Computed values

ωB97M-V/C-PCM//B3LYP-D4 run on the aqueous oxidation of the Si-P bond of SiH2(OH)-PH2 (a cluster model of phosphorus-doped silicon) by H2SO5, 3 further explicit waters, etchant at 1 mol/L, its parts already together, multistep oxidation (remark: this method missed its lab check) finished: G(reactant complex) − G(separated reactants) at 25 °C = 19.7 kJ mol⁻¹, Gibbs energy of the first transition state relative to the separated reactants (P-O forms, O-O breaks and H transfer, 25 °C) = 88.0 kJ/mol, Gibbs energy of the first intermediate relative to the separated reactants (with the bond whole after the oxidant has split, 25 °C) = -316.7 kJ/mol, Gibbs energy of the second intermediate relative to the separated reactants (with the bond whole after the oxidant has split, 25 °C) = -328.7 kJ/mol, Gibbs free energy change from the separate reactants to transition state 3 (forming the Si–O bond and transferring H) at 25 °C = -320.2 kJ mol⁻¹, Gibbs energy of the third intermediate relative to the separated reactants (adduct after the oxidant has split, 25 °C) = -346.4 kJ/mol
ωB97M-V/SMD//B3LYP-D4 run on wet-etch reaction in which HF in water breaks the Si-Si bond of silicon modeled as a Si(OH)3-SiF3 cluster, associative attack at 1 molar etchant, with 3 more water molecules included explicitly (remark: this method missed its lab check) finished: G(reactant complex) − G(separated reactants) at 25 °C = 16.9 kJ mol⁻¹, Gibbs activation energy ΔG‡ of TS1 measured from the separate reactants (2 H transfers with formation of the Si-F bond, 25 °C) = 31.9 kJ mol⁻¹, relative Gibbs energy of intermediate 1 (adduct, 25 °C, separated reactants = 0) = 9.2 kJ mol⁻¹, ΔG(TS2, Si–Si cleavage) vs. separated reactants at 25 °C = 33.7 kJ mol⁻¹, G_rel of intermediate 2 after bond scission and attachment of a new group to the center (25 °C, reference: separated reactants) = -0.9 kJ mol⁻¹, product-complex free energy at 25 °C, referenced to the free reactants = -126.2 kJ mol⁻¹
LC-ωPBE-D3(BJ)/SMD//B3LYP-D4 run on oxidation of the Ge–Si bond in the SiGe cluster model GeH(OH)2-SiH3 by H2SO5 in aqueous solution, multi-step oxidation pathway, 3 extra explicit waters, 1 mol L⁻¹ pre-associated etchant (remark: this method missed its lab check) finished: G(reactant complex) − G(separated reactants) at 25 °C = 1.8 kJ mol⁻¹, Gibbs activation energy ΔG‡ of TS1 measured from the separate reactants (2 H transfers with formation of the Si-O bond, 25 °C) = 75.5 kJ mol⁻¹, Gibbs free energy of the first intermediate (bond intact) relative to the separated reactants at 25 °C = 84.6 kJ mol⁻¹, Gibbs energy of the Ge–Si cleavage/H-transfer transition state TS2 at 25 °C relative to the reactants at infinite separation = 86.6 kJ mol⁻¹, G(INT2) − G(separated reactants) at 25 °C (bond cleaved, no new bond in its place) = 34.0 kJ mol⁻¹, Gibbs energy of the third transition state relative to the separated reactants (Ge-O forms, O-O breaks and 3 H transfers, 25 °C) = 86.8 kJ/mol
PBE0-D3(BJ)/SMD//B3LYP-D4 run on Sc–O bond cleavage in ScF2(H2O)-OSc(OH)2(H2O) (a cluster model of Sc2O3) by HF in aqueous solution, 3 additional explicit waters, etchant concentration 1 mol/L, via initial coordination of the entering group to the metal (remark: this method missed its lab check; includes the metal's uptake of water; the metal may hold too few waters; forms with a further bridge, which can be much lower, were left out) finished: G(reactant complex) − G(separated reactants) at 25 °C = -78.8 kJ mol⁻¹, Gibbs free energy of the first transition state (Sc-F bond formation) relative to the separated reactants at 25 °C = -55.2 kJ mol⁻¹, Gibbs free energy of TS2 (Sc–O bond cleavage) relative to the separated reactants at 25 °C = -68.7 kJ mol⁻¹, product-complex free energy at 25 °C, referenced to the free reactants = -86.5 kJ mol⁻¹
ωB97M-V/SMD//B3LYP-D4 run on the aqueous cleavage of the Ta-O bond of TaO(OH)2-OTaO(OH)2 (a cluster model of Ta2O5) by HF with H3O⁺, 3 further explicit waters, etchant at 1 mol/L, its parts already together, a path on which the metal first binds the new group (remark: this method missed its lab check; includes the metal's uptake of water; the metal may hold too few waters; forms with a further bridge, which can be much lower, were left out) finished: G(reactant complex) − G(separated reactants) at 25 °C = -119.5 kJ mol⁻¹
PBE0-D3(BJ)/SMD//B3LYP-D4 run on Al–O bond-breaking reaction of the Al2O3 model cluster Al(OH)2(H2O)-OAl(OH)2(H2O) with AcOH in water, 3 additional explicit waters, etchant concentration 1 mol/L, via initial coordination of the entering group to the metal (remark: this method missed its lab check; includes the metal's uptake of water; the metal may hold too few waters; forms with a further bridge, which can be much lower, were left out) finished: G(reactant complex) − G(separated reactants) at 25 °C = -21.3 kJ mol⁻¹, Gibbs free energy of the first transition state (Al-O bond formation) relative to the separated reactants at 25 °C = 4.7 kJ mol⁻¹, product-complex free energy at 25 °C, referenced to the free reactants = -22.4 kJ mol⁻¹
ωB97M-V/C-PCM//B3LYP-D4 run on Si-Si bond cleavage in SiH2(SiH3)-SiH3 (a cluster model of silicon) by F⁻ in aqueous solution, associative attack at 1 molar etchant, with 4 more water molecules included explicitly (remark: this method missed its lab check) finished: G(reactant complex) − G(separated reactants) at 25 °C = 35.5 kJ mol⁻¹, Gibbs free energy of the first transition state (Si-F bond formation) relative to the separated reactants at 25 °C = 60.1 kJ mol⁻¹, relative Gibbs energy of intermediate 1 (adduct, 25 °C, separated reactants = 0) = 47.8 kJ mol⁻¹, Gibbs energy of the second transition state relative to the separated reactants (Si-O forms and Si-Si breaks, 25 °C) = 104.0 kJ/mol, G_rel of intermediate 2 after bond scission and attachment of a new group to the center (25 °C, reference: separated reactants) = 78.2 kJ mol⁻¹, ΔG(TS3, 2 H transfers) vs. separated reactants at 25 °C = 93.9 kJ mol⁻¹
LC-ωPBE-D3(BJ)/SMD//B3LYP-D4 run on W–O bond cleavage in WO2(OH)-OWO2OH (a cluster model of WO3) by HF in aqueous solution, 2 additional explicit waters, etchant concentration 1 mol/L, via initial coordination of the entering group to the metal (remark: this method missed its lab check; includes the metal's uptake of water; the metal may hold too few waters; forms with a further bridge, which can be much lower, were left out) finished: G(reactant complex) − G(separated reactants) at 25 °C = -9.1 kJ mol⁻¹, G(TS1) − G(separated reactants) for W–F bond formation with H transfer at 25 °C = -2.5 kJ mol⁻¹, G_rel of the 1st intermediate (intact bond, new metal-bound group other than H2O, T = 25 °C, referenced to separated reactants) = -41.3 kJ mol⁻¹, ΔG(TS2, 2 H transfers) vs. separated reactants at 25 °C = 1.9 kJ mol⁻¹, ΔG(separated reactants → Int2) at 25 °C, with the bond still intact and a new ligand other than water on the metal = -28.3 kJ mol⁻¹, product-complex free energy at 25 °C, referenced to the free reactants = -22.6 kJ mol⁻¹
ωB97M-V/SMD//B3LYP-D4 run on Si–Ge bond cleavage in Si(GeH3)2(OH)-GeH3 (SiGe cluster model) by HF2⁻ and NH4⁺ in aqueous solution, associative mechanism, 3 additional explicit waters, preformed etchant complex at 1 mol/L (remark: this method missed its lab check) finished: G(reactant complex) − G(separated reactants) at 25 °C = 18.2 kJ mol⁻¹, Gibbs free energy of the first transition state (Si-F bond formation) relative to the separated reactants at 25 °C = 59.5 kJ mol⁻¹, relative Gibbs energy of intermediate 1 (adduct, 25 °C, separated reactants = 0) = 43.4 kJ mol⁻¹, G_rel of intermediate 2 after bond scission and attachment of a new group to the center (25 °C, reference: separated reactants) = 46.3 kJ mol⁻¹, ΔG(TS3, 2 H transfers) vs. separated reactants at 25 °C = 52.8 kJ mol⁻¹, product-complex free energy at 25 °C, referenced to the free reactants = -72.1 kJ mol⁻¹
LC-ωPBE-D3(BJ)/SMD//B3LYP-D4 run on Si–H bond cleavage by water, assisted by aqueous H3PO4, in Si(SiH3)2F-H (a cluster model of Si), associative attack at 1 molar etchant, with 3 more water molecules included explicitly (remark: this method missed its lab check) finished: G(reactant complex) − G(separated reactants) at 25 °C = 7.9 kJ mol⁻¹, Gibbs free energy of the first transition state (Si-O bond formation) relative to the separated reactants at 25 °C = 86.6 kJ mol⁻¹, relative Gibbs energy of intermediate 1 (adduct, 25 °C, separated reactants = 0) = 61.1 kJ mol⁻¹, Gibbs free energy of the second intermediate (adduct) relative to the separated reactants at 25 °C = 60.5 kJ mol⁻¹, Gibbs energy of the third transition state relative to the separated reactants, Si-H breaks and H transfer, 25 °C = 82.7 kJ mol⁻¹, product-complex free energy at 25 °C, referenced to the free reactants = -45.8 kJ mol⁻¹
PBE0-D3(BJ)/SMD//B3LYP-D4 run on the aqueous cleavage of the Si-Ge bond of SiH2(OH)-GeH3 (a cluster model of SiGe) by F⁻ with NH4⁺, 3 further explicit waters, etchant at 1 mol/L, its parts already together, associative path (remark: this method missed its lab check) finished: G(reactant complex) − G(separated reactants) at 25 °C = 12.2 kJ mol⁻¹, Gibbs free energy of the first transition state (Si-F bond formation) relative to the separated reactants at 25 °C = 41.1 kJ mol⁻¹, relative Gibbs energy of intermediate 1 (adduct, 25 °C, separated reactants = 0) = 30.8 kJ mol⁻¹, Gibbs free energy of TS2 (Si–Ge bond cleavage) relative to the separated reactants at 25 °C = 42.6 kJ mol⁻¹, G_rel of intermediate 2 after bond scission and attachment of a new group to the center (25 °C, reference: separated reactants) = 27.5 kJ mol⁻¹, ΔG‡ for H transfer via TS3 measured from the separated reactants at 25 °C = 24.4 kJ mol⁻¹
LC-ωPBE-D3(BJ)/SMD//B3LYP-D4 run on Si(OSiH3)2(SiH3)-H cluster (model of silicon's native oxide) with its Si-H bond oxidized by H2O2 and HF in aqueous solution, multi-step oxidation pathway, 3 extra explicit waters, 1 mol L⁻¹ pre-associated etchant (remark: this method missed its lab check) finished: G(reactant complex) − G(separated reactants) at 25 °C = 32.2 kJ mol⁻¹, Gibbs free energy of the intermediate (adduct) relative to the separated reactants at 25 °C = 68.6 kJ mol⁻¹, second transition-state free energy at 25 °C for oxygen–hydrogen bond formation with hydrogen transfer and cleavage of the Si–H and O–O bonds, referenced to infinitely separated reactants = 144.9 kJ mol⁻¹, product-complex free energy at 25 °C, referenced to the free reactants = -438.1 kJ mol⁻¹